r2SCAN+rVV10 gives a Sn atom (in C6H18N3Sn; bonded to 3 N, and to Si of the surface) of reacted Sn(NMe2)4 (split into C6H18N3Sn (on Si) and C2H6N (on Si)) on Si(100)-(2×1), with one H on each dimer atom (coverage 0.85 per nm²) (remark: other products may be lower) a shortest bond length Sn-N of 2.03 Å, a longest bond length Sn-N of 2.07 Å, a bond length Sn-Si (to the surface) of 2.62 Å and a height above the adsorbate-free surface's top heavy atom of 2.7 Å.